Q: What does r2SCAN give for the vanadium gallium nitride V<sub>4</sub>Ga<sub>2</sub>N (I4<sub>1</sub>/amd)?
A: The enthalpy of formation is -0.57 eV per atom.

Task: estimate the r2SCAN result for the lanthanum carbide LaC (P-1).
Answer: calculated bandgap energy 0.00 eV